AlIn2Ga3Sb6 (C222, no. 21) was studied in DFT-r2SCAN (remark: doubtful: it includes the strain energy of another functional's geometry), where its energy of mixing from InGaSb2 and AlGaSb2 in the C222 structure equals -7.695 meV/atom.